DFT results

r2SCAN molecular dynamics run on ZnGaInO₄, recoiling O atom, layered Ga/Zn-ordered phase, axes b < a < c, first shell 2 Ga and 2 Zn, N = 182, 0 K, initial velocity along [0.73 1 0.09], 38° from the nearest neighbour bond, O atom 3.2 Å along the track at 0.5 Å impact parameter, one trajectory, recoil energy 15.7 eV (remark: may be off, as a trajectory didn't conserve energy well) finished: d_min(In–In) reached in the cell = 3.12 Å, closest approach between any indium atom and any oxygen atom in the cell = 2.00 Å, closest approach between any indium atom and any zinc atom in the cell = 3.20 Å, d_min(O–O) reached in the cell = 1.35 Å, closest approach between any oxygen atom and any zinc atom in the cell = 1.62 Å, d_min(Zn–Zn) reached in the cell = 2.48 Å